According to r2SCAN molecular dynamics, one impact of a neutral 50 eV Xe atom on clean monoclinic HfO2(-111) surface (normal incidence, impact line 0.80 Å from an O atom 1.2 Å below the top and 1.59 Å from a Hf atom 1.2 Å below the top, slab at 0 K, at peak force on the projectile) (remark: one trajectory, not a mean) has a force on the incident particle of 39.6 eV/Å, a projectile–nearest Hf distance of 1.95 Å, a projectile depth d below the host's uppermost atom (d < 0 above it) of 0.22 Å and an instantaneous projectile kinetic energy of 21.22 eV.